When Sc₃Ti (Pmm2, no. 25) is calculated with r2SCAN meta-GGA, the average Bader volume per Sc atom is 17.9 Å3 and the average Bader volume per Ti atom is 35.5 Å3.

When Na₂FeF₆ (I4/mmm, no. 139) is calculated with r2SCAN+U, the average Bader volume per Na atom is 9.3 Å3, the average Bader volume per Fe atom is 6.1 Å3 and the average Bader volume per F atom is 14.4 Å3.